Calculated properties

Task: estimate the DFT (LDA) result for ordered GaAs₀.₈Sb₀.₂ (R3̄m) (remark: doubtful).
Answer: average DOS within approximately ±0.2 eV of the Fermi level 0.515 states/eV per atom

Q: What does DFT-PBEsol give for CoTi₃Cu₄ (P4mm)?
A: The average DOS within approximately ±0.2 eV of the Fermi level is 1.033 states/eV per atom.